Calculated properties

## PbCdS2 in P1, Cd-site Al (site 3 of 3), 1 in 6
DFT-HSE06 results
remark: doubtful: it includes the strain energy of another functional's geometry
ΔE_sub: 0.20 eV

## Cd2HgZn3Se6 in P3m1
PET-OMat-S (machine-learned potential) results
K0: 48 GPa

## (110) B2 RhGa surface, 6.4 Å film
GAM results
mean density of states in a window of roughly ±0.2 eV centred on EF: 0.488 states/eV per atom

## α-zirconium diiodide, 2D slab, 4 layers
r2SCAN+D3(BJ) results
energy of cleavage: 0.28 J/m2